{"compound": "a-SiO2 after densification", "system": "one CO molecule, at one cell's bottleneck, in a ring of 7 Si and 7 O atoms, centred 1.92 Å from the nearest atom of the undisturbed glass, closest contact O to O 2.35 Å, at the transition state", "method": "r2SCAN+rVV10", "remark": "the glass is a bond-switching model", "QTAIM charge of the molecule [e]": -0.04, "bond length of the molecule [angstrom]": 1.137, "largest single-atom displacement of the glass network [angstrom]": 0.49, "glass deformation energy E_def [eV]": 1.08}